At the DFT (r2SCAN) level, LuAgSe2 (space group P2_12_12_1) shows a calculated Eg (direct) of 1.599 eV.
At the hybrid DFT (HSE06) level, ordered Ge0.5Sn0.5S1.5Se0.5 (space group P3m1) shows a calculated Eg (direct) of 1.361 eV.
According to GFN1-xTB (tight binding), Mo4S3Se5 (space group Pm) (+1% uniaxial strain along [100], other dimensions held) (remark: doubtful: it relaxed to a cell whose proportions differ from the given one's by over 8%) has a calculated Eg (direct) of 1.108 eV.
According to rev-vdW-DF2, CdSn5O6 (space group P4mm) has a calculated Eg (direct) of 1.057 eV.